IrFeSc4CsTe2 [P4/mmm, #123]; PBEsol; density 5.96 g/cm3; E_hull (compound itself excluded from the hull) 27 meV per atom; D(EF) 0.41 per eV per atom
La2Si3 [Cmcm]; r2SCAN; density 5.17 g/cm3; E_hull (compound itself excluded from the hull) 20 meV per atom; atomisation energy per atom 5.12 eV/atom; D(EF) 0.56 per eV per atom
CuGe12Si16P3 [P1, #1]; r2SCAN+rVV10; density 3.73 g/cm3; E_hull (compound itself excluded from the hull) 70 meV per atom; atomisation energy per atom 4.37 eV/atom
Cu6CaO8 [C2/m, #12]; r2SCAN+U+rVV10; density 5.40 g/cm3; E_hull (compound itself excluded from the hull) 99 meV per atom
HfSc3B6 [Amm2, #38]; r2SCAN; density 5.58 g/cm3; E_hull (compound itself excluded from the hull) 75 meV per atom; atomisation energy per atom 6.36 eV/atom; D(EF) 0.27 per eV per atom
V26TaN27 [P-6m2, #187]; r2SCAN; density 6.75 g/cm3; E_hull (compound itself excluded from the hull) 8 meV per atom; atomisation energy per atom 6.12 eV/atom; D(EF) 0.10 per eV per atom
TiInLaBaO6 [R3, #146]; r2SCAN; density 6.59 g/cm3; E_hull (compound itself excluded from the hull) 24 meV per atom; atomisation energy per atom 6.09 eV/atom
V9SiO25 [P-1, #2]; r2SCAN+U; density 3.36 g/cm3; E_hull (compound itself excluded from the hull) 74 meV per atom
Li3Ca2PN4 [P21/m]; r2SCAN; density 2.85 g/cm3; E_hull (compound itself excluded from the hull) -24 meV per atom; atomisation energy per atom 4.20 eV/atom
RuSn4Ti14GaO40 [P-1, #2]; r2SCAN; density 5.02 g/cm3; E_hull (compound itself excluded from the hull) 33 meV per atom; atomisation energy per atom 6.17 eV/atom
BaSr4O5 [R-3m]; r2SCAN; density 5.30 g/cm3; E_hull (compound itself excluded from the hull) 30 meV per atom; atomisation energy per atom 5.24 eV/atom
GeAs2Te4 [P4_2/m, #84]; r2SCAN+rVV10; density 5.04 g/cm3; atomisation energy per atom 2.87 eV/atom; vs measured: GeAs2Te4 (trigonal, R-3m): density 6.26 g/cm³ (X-ray density)